When B on C's site next to B on Si's site in 3C-SiC [F-43m] (3C polytype, charge 0, C3v symmetry) is calculated with RPBE at r2SCAN's lattice, the mean distance from B to 3 C neighbours (for the defect's B nearest to C) is 1.640 Å and the mean distance from B to 3 Si neighbours (for the defect's B nearest to Si) is 1.928 Å.